Computed values

crystal, symmetry, case, method, remark, E_f [eV]
ordered Mg₀.₂₅Cd₀.₃₇₅Zn₀.₃₇₅S, Pm, "Fᵢ⁰ center, 32-atom supercell, referenced to the pure elements", TM, doubtful: it includes the strain energy of another functional's geometry, -2.45
CdSn3O4, P21/m, "neutral Sn-on-Cd antisite, 32-atom cell, from the pure elements", LDA, doubtful: it includes the strain energy of another functional's geometry, -1.47
Nb6C5N, P-31m, "neutral C vacancy (site 1 of 3), 36-atom cell, from the pure elements", MS2, doubtful: it includes the strain energy of another functional's geometry, 0.10
hafnium zirconium chromium nitride (Hf₂ZrCr₂N₅), R3̄m, "V_{Cr}⁰ center, 40-atom supercell, referenced to the pure elements", PET-OMat-S (machine-learned potential), -, 0.30
zinc indium aluminum selenide (Zn₃InAlSe₆), R3, "V_{Se}⁰ center (next to 1 Al, 1 In and 1 Zn), 33-atom supercell, referenced to the pure elements", r2SCAN+D3(BJ), -, 2.74
yttrium sulfide (Y₅S₆), C2/m, "V_{Y}⁰ center (site 2 of 3), S-rich environment, 33 atoms per supercell", HSE06, doubtful: it includes the strain energy of another functional's geometry, -2.95
ordered Sn₀.₅Ge₀.₂₅Si₀.₂₅O₂, P2/m, "V_{Si}⁰ center, 48-atom supercell, referenced to the pure elements", MACE-MPA-0 (machine-learned potential), -, 11.62
Ba₂CdTeO₆, R3̄, "Cd_{Ba}⁰ center, 30-atom supercell, referenced to the pure elements", r2SCAN, -, 5.20
Au8CuIn2, Immm, "neutral Au-on-In antisite, 33-atom cell, from the pure elements", r2SCAN+SOC, doubtful: it includes the strain energy of another functional's geometry, 0.62
SrGa2Al6, P4/mmm, "neutral Al vacancy (site 3 of 3), 36-atom cell, from the pure elements", WC, doubtful: it includes the strain energy of another functional's geometry, 0.82
ordered Sc₀.₅Ga₀.₂₅Al₀.₂₅N, Pm, "Al_{Sc}⁰ center (site 1 of 2), 32-atom supercell, referenced to the pure elements", r2SCAN, -, 0.68
indium cobalt titanium selenide (InCoTiSe₃), P2₁/m, "Inᵢ⁰ center, 36-atom supercell, referenced to the pure elements", HSE06, doubtful: it includes the strain energy of another functional's geometry, 0.86
Ge₂TeS₂, Cc, "V_{Ge}⁰ center (4-fold site), 30-atom supercell, referenced to the pure elements", r2SCAN, -, 1.14
magnesium lead tin selenide (MgPbSn₄Se₆), P2/m, "V_{Sn}⁰ center (site 2 of 2), 24-atom supercell, referenced to the pure elements", PBEsol, -, 0.83
lanthanum rhodium palladium boride (La₂Rh₂Pd₄B), P4/mmm, "V_{Pd}⁰ center (13-fold site), 36-atom supercell, referenced to the pure elements", r2SCAN+SOC, doubtful: it includes the strain energy of another functional's geometry, 1.36
iron zirconium oxide (Fe₂ZrO₅), Cmcm, "V_{O}⁰ center (next to 2 Fe and 2 Zr), 48-atom supercell, referenced to the pure elements", PBEsol, doubtful, 4.73